DFT results

orthorhombic Hf0.5Zr0.5O2(100) on amorphous SiO2, Zr atom (bonded to 6 O at 2.04 to 2.28 Å; 3.8 Å from the defect's centre; 1.4 Å into the orthorhombic Hf0.5Zr0.5O2 from the interface) at an O vacancy with added H (charge +3; 1.4 Å into the amorphous SiO2 from the interface) in a stack by HSE06 ΔSCF (remark: atoms' shifts narrowly missed their lab check; one small model of the interface; the alloy is an ordered stand-in; includes a wider rearrangement of the stack; atoms move off their sites; the passivant doesn't stay bonded at the defect) => core-level Zr 3d binding-energy shift (relative to the same atom without the defect) 1.32 eV
a-ZrO2-coated a-Al2O3, Zr atom (bonded to 5 O at 2.09 to 2.22 Å and 1 Al at 3.03 Å; 2.0 Å from the defect's centre; 0.9 Å into the amorphous ZrO2 from the interface) at an O vacancy (charge -1; spin moment 1 μB; 0.1 Å into the amorphous Al2O3 from the interface) in a stack by r2SCAN ΔSCF on HSE06 geometries (remark: atoms' shifts narrowly missed their lab check; one small model of the interface; the mean of any spin-split line) => core-level Zr 3d binding-energy shift (relative to the same atom without the defect) -1.74 eV